Simulation summary

the reaction SiH2Cl2* → SiH2Cl* + Cl* on Si-terminated C54-TiSi2(111) precovered with 15.4 F per nm², 1.36 nm² cell by rev-vdW-DF2 (remark: the layer has a lower arrangement that the search missed; the surface itself rearranges; counts from the reactant's rearranged layer; may include a further rebuilding of the surface) → length of the breaking Cl-Si bond in the transition state 2.61 Å, absolute value of the transition-state imaginary frequency, frozen slab 153 cm-1, q$_{Bader}$(ads) at the TS -0.17 e, zero-point energy correction to the forward activation energy -0.02 eV